Computed values

HSE predicts that a S dopant on an O site paired with a Na dopant on a Zn site (S(O)–Na(Zn)) in wurtzite ZnO (P6_3mc) (charge 0, spin 1/2, about C3v symmetry, nucleus: Zn with 4 O at 1.94 to 2.01 Å, 5.04 Å from the atom with the most spin, mean of 3 alike) (remark: this charge is never the stable one; the isotropic part lacks core polarization) has a smallest-magnitude principal value of the ⁶⁷Zn hyperfine tensor of -1.88 MHz, a ⁶⁷Zn HFC tensor eigenvalue of intermediate magnitude of -3.00 MHz and a ⁶⁷Zn HFC tensor eigenvalue of greatest magnitude of -3.02 MHz.